Simulation summary

Within r2SCAN ΔSCF on r2SCAN+rVV10 geometries, a Si atom (bonded to 2 F, and to O of the surface) of intact adsorbed SiF2 on a-SiO2 functionalized with OH at 4.1 groups/nm² (coverage 0.69 per nm²) (remark: not checked against measurements; one small patch, and a learned potential made the glass; the surface is metastable, as it has a lower form; at best metastable, as a reacted form is lower) is found to have a Si 2p3/2 binding energy shift relative to Si bonded to 2 F in gas-phase SiF2 of -2.24 eV, an initial-state contribution to the Si 2p3/2 core-level shift relative to Si bonded to 2 F in gas-phase SiF2 of -0.95 eV and a final-state contribution to the Si 2p3/2 core-level shift relative to Si bonded to 2 F in gas-phase SiF2 of -1.29 eV.
Within r2SCAN ΔSCF on r2SCAN+rVV10 geometries, a Si atom (in C3H9Si; bonded to 3 C, and to O of the surface) of the adsorbed product of the step SiMe3(NMe2) → SiMe3* + NMe2* on Ru(0001), with a quarter layer of O in hcp hollows (2×2) (coverage 0.99 per nm²) (remark: not checked against measurements; the product may have lower forms) is found to have a core-level Si 2p3/2 binding-energy shift (relative to Si bonded to N and 3 C in gaseous SiMe3(NMe2), after adding the adsorbate-free surface's work function) of 0.06 eV, an initial-state part of the Si 2p3/2 shift (relative to Si bonded to N and 3 C in gaseous SiMe3(NMe2), after adding the adsorbate-free surface's work function) of 1.71 eV and a final-state (screening) part of the Si 2p3/2 shift (relative to Si bonded to N and 3 C in gaseous SiMe3(NMe2), after adding the adsorbate-free surface's work function) of -1.65 eV.
A Si atom (in SiH2; bonded to 2 H, and to F and Al of the surface) of reacted SiH2 (turned into FH2Si (with F from the slab, on Al)) on fluorinated alpha-Al2O3(0001) with 15.3 × 10¹⁴ bridging F atoms/cm² (coverage 0.73 per nm²) was studied in HSE06 ΔSCF on r2SCAN+rVV10 geometries (remark: not checked against measurements; other products may be lower), where its Si 2p3/2 binding energy shift relative to Si bonded to 2 H in gas-phase SiH2 equals -1.70 eV.
Within r2SCAN ΔSCF on r2SCAN+rVV10 geometries, a Si atom (in C3H9Si; bonded to 3 C, and to O of the surface) of reacted SiMe3(NHSiMe3) (split into C3H9Si (on O) and C3H10NSi (on Hf)) on bare monoclinic HfO2(-111) (coverage 0.76 per nm²) (remark: not checked against measurements; other products may be lower) is found to have a core-level Si 2p3/2 binding-energy shift (relative to Si bonded to N and 3 C in gaseous SiMe3(NHSiMe3)) of 0.26 eV, an initial-state part of the Si 2p3/2 shift (relative to Si bonded to N and 3 C in gaseous SiMe3(NHSiMe3)) of 1.20 eV and a final-state (screening) part of the Si 2p3/2 shift (relative to Si bonded to N and 3 C in gaseous SiMe3(NHSiMe3)) of -0.94 eV.